DFT results

Within M11, Cs2PbZn2O4 [C2/m] is found to have a computed minimum direct band gap of 8.085 eV.
Within DFT-PBEsol, Ta6V2CrCo3 [Immm] is found to have a magnetization M of 0.13 μB per atom.
Ti2Ga [P63/mmc, no. 194] was studied in PET-OMAD-S (machine-learned potential), where its B_0 equals 124 GPa.
GaAlO3 [R3m, no. 160] (at 1 GPa) was studied in r2SCAN+D3(BJ), where its lowest zone-centre optic mode frequency (negative when imaginary) equals 144.2 cm^-1, its lattice thermal conductivity at room temperature, averaged over x, y and z equals 6.487 W/mK, its 300 K lattice thermal conductivity (LTC) transverse to the c axis equals 6.134 W/mK, its lattice thermal conductivity in the c direction at room temperature equals 7.193 W/mK and its isotopically pure lattice thermal conductivity κ_pure at room temperature, averaged over x, y and z equals 6.506 W/mK.
alpha-calcium (+1.5% uniaxial strain along [111]) was studied in DFT (LDA), where its basal-plane resistivity scaling figure of merit (ρ_0λ) equals 12.99 10⁻¹⁶ Ω m², its ρλ along the c-axis equals 14.95 10⁻¹⁶ Ω m², its strain energy per atom equals 0.745 meV per atom and its tension-positive uniaxial stress equals 0.516 GPa.
TiIrRhPt [Pmmm] was studied in HSEsol, where its computed E_gap equals 0.00 eV.
Ca3AgGa2 [P4/mmm, no. 123] was studied in DFT-r2SCAN, where its cell volume per atom equals 24.5 Å³ per atom.
BiSb5WO12 [P1, no. 1] was studied in DFT-HSE06 (remark: doubtful: it includes the strain energy of another functional's geometry), where its E_mix (ref. Bi6WO12 and Sb6WO12, both R-3) equals -0.288 meV per atom.
W2RuPt [P4/mmm] was studied in PET-MAD-S 1.6 (machine-learned potential) (remark: without LO-TO splitting), where its highest Γ-point phonon frequency equals 219 cm^-1.
Within DFT-HSE06, Ca2Au3Ga [Pmm2, no. 25] is found to have a B_0 of 59 GPa.
HgSnAs2 [I-42d, no. 122] was studied in DFT-r2SCAN, where its unit-cell edge length a equals 6.147 Å, its c-axis length equals 12.08 Å, its mass density equals 6.828 g/cm^3, its avg. NN distance r_NN equals 2.640 Å and its average distance between As and its 4 nearest neighbours equals 2.646 Å.
Within mBEEF, Sr2AsPS6 [R3, no. 146] is found to have a computed minimum direct band gap of 2.652 eV.
Within DFT-HSE06, Cd4HgZnS6 [P3m1, no. 156] (on the lattice of Cd4HgZnSe6) is found to have a computed minimum direct band gap of 1.365 eV.
YMgPd6 [P4/mmm, no. 123] was studied in DFT-HSE06 (remark: doubtful: it includes the strain energy of another functional's geometry), where its ΔE_f equals -0.82 eV atom⁻¹.
Within DFT-PBEsol, ScInGa2N4 [P2/m, no. 10] (+1% uniaxial strain along [001]) is found to have a computed minimum direct band gap of 0.918 eV.
Within DFT-r2SCAN, Ga2Al3N5 [R3m] is found to have a cell volume per atom of 10.8 Å³ per atom.
Within DFT-r2SCAN, Hf6Ag5Au [Cmm2, no. 35] is found to have a lowest zone-centre optic mode frequency (negative when imaginary) of 51.17 cm^-1.
RbSc2Cl7 [Cmmm, no. 65] (+1.5% biaxial strain in the (001) plane) was studied in DFT-PBEsol, where its lowest zone-centre optic mode frequency (negative when imaginary) equals 40.45 cm^-1, its direction-averaged optical dielectric constant equals 3.748 and its directionally averaged long-wavelength refractive index equals 1.936.
Within DFT-HSE06, LaYGa2Zn2 [P-3m1, no. 164] is found to have a density of electronic states g(E) within roughly 0.2 eV on either side of the Fermi level of 0.401 states/eV per atom.
wurtzite BeO [P63mc] (+2% uniaxial strain along [1-100]) was studied in DFT-r2SCAN, where its lowest zone-centre optic mode frequency (negative when imaginary) equals 338.8 cm^-1, its direction-averaged optical dielectric constant equals 2.950 and its directionally averaged long-wavelength refractive index equals 1.718. In experiments on unstrained BeO (P63mc), the electronic permittivity is 2.95 (square of refractive index). In experiments on unstrained BeO (bromellite (wurtzite type), P63mc), the refractive index is 1.719 (at 589 nm).
Within DFT-HSE06, SrNiTeO6 [P312] is found to have a ΔE_f of -1.49 eV atom⁻¹.
Zr3Sc3Ru2Au4 [I4/mmm] was studied in TM, where its cell volume per atom equals 18.5 Å³ per atom.
Li2HgI4 [I-42m, no. 121] (at 0.5 GPa) was studied in DFT-HSE06, where its computed E_gap equals 3.05 eV.
2H-cuprous aluminate [P63/mmc, no. 194] (-3.6% biaxial strain in the (11-20) plane, other dimensions held) was studied in WC, where its strain energy per atom equals 47.93 meV per atom and its ⟨σ_∥⟩ (tension positive) equals -23.31 GPa.
Within DFT-r2SCAN, Cs2GeClBr5 [I4mm] is found to have a lowest zone-centre optic mode frequency (negative when imaginary) of 38.74 cm^-1.
Within PET-OMat-S (machine-learned potential), CdZn3Se2Te2 [R3m, no. 160] is found to have an elastic constant C44 of 16.72 GPa, a Poisson's ratio (Voigt–Reuss–Hill average) of 0.307, a polycrystalline longitudinal sound velocity of 3.607 km/s, a v_t (polycrystal) of 1.903 km/s and a Debye temperature derived from elastic moduli of 208.2 K.
Within HISS, GaPSSe3 [P1, no. 1] (+1% biaxial strain in the (001) plane) is found to have a computed minimum direct band gap of 3.374 eV.
Within DFT-PBEsol, SrPd4In [F-43m] is found to have a density of electronic states g(E) within roughly 0.2 eV on either side of the Fermi level of 0.425 states/eV per atom, a G_VRH of 37.08 GPa, an E_Hill of 100.6 GPa, an elastic constant C11 of 159.3 GPa, an elastic constant C12 of 95.27 GPa and an elastic constant C44 of 40.92 GPa.
Within HISS, MgTi2Mo [P4/mmm, no. 123] is found to have a density of electronic states g(E) within roughly 0.2 eV on either side of the Fermi level of 0.610 states/eV per atom, an average electron speed at the Fermi level of 2.498 10⁵ m/s, an elastic constant C11 of 241.4 GPa, an elastic constant C12 of 78.25 GPa, an elastic constant C13 of 67.26 GPa and an elastic constant C33 of 102.4 GPa.
BeZn2CdSeTe3 [Pm, no. 6] was studied in HLE16, where its computed minimum direct band gap equals 1.857 eV.
La2CrMoO8 [C2, no. 5] (+2% uniaxial strain along [001]) was studied in DFT-r2SCAN, where its magnetization M equals 0.17 μB per atom.
Within SOGGA, TiPtNi2 [P4/mmm, no. 123] is found to have a computed E_gap of 0.00 eV.